First-principles data

| compound | symmetry | functional | remark | highest Γ-point phonon frequency [1/cm] |
|---|---|---|---|---|
| Ca2NbN3 | #15 | HSEsol | without LO-TO splitting | 789 |
| V5Ni | P2/m | PBEsol | doubtful: it relaxed to a cell whose proportions differ from the given one's by over 8%; without LO-TO splitting | 305 |